DFT results

| crystal | case | theory | remark | shortest Br(adsorbate)–Ru(surface) bond length [Å] | d_max(Br–Ru) to the surface [Å] | z − z(top heavy atom of the adsorbate-free surface) [Å] |
|---|---|---|---|---|---|---|
| Ru(0001) slab with an ordered (2×2) overlayer of O adatoms in threefold hcp positions (¼ monolayer) | Br atom (bonded to 3 Ru of the surface) of reacted TiBr4 (split into Br3Ti (on O and Ru) and Br (on Ru)), adsorbed at an areal density of 0.99/nm² | r2SCAN+rVV10 | other products may be lower | 2.58 | 2.65 | 1.0 |